Computed values

According to DFT-LDA, Ir1 O2 (No. 205) has a compression modulus of 365 GPa.
According to PET-OMat-S (machine-learned potential), InAl4As4Sb (I-4m2) has a compression modulus of 59 GPa.
According to HSE06 hybrid DFT, N1 Sc1 Ti2 (No. 166) (on the lattice of Ti2GaN) has a compression modulus of 209 GPa.
At the r2SCAN meta-GGA level, Au9 Mn1 Nb2 (No. 123) (remark: doubtful) shows a compression modulus of 147 GPa.
According to DFT (PBEsol), Nb4 Ta5 (No. 69) has a compression modulus of 196 GPa.
According to PET-OMat-S (machine-learned potential), CoNi3Cu2 (P3m1) has a compression modulus of 180 GPa.
At the DFT (PBEsol) level, Cd1 Te2 Zn1 (No. 123) shows a compression modulus of 60 GPa.
According to PET-OMAD-S (machine-learned potential), ZrAgAl (P-62m) has a compression modulus of 118 GPa.
At the rVV10 level, Br4 Ge1 Mn1 (No. 12) shows a compression modulus of 22 GPa.
According to DFT (PBEsol), Co1 Cu1 Sn6 (No. 148) has a compression modulus of 69 GPa.
At the PET-OMat-S (machine-learned potential) level, Ag3 Rh1 Sr4 (No. 166) shows a compression modulus of 34 GPa.
According to PET-OMat-S (machine-learned potential), Co1 Rh1 Se4 V1 (No. 8) has a compression modulus of 81 GPa.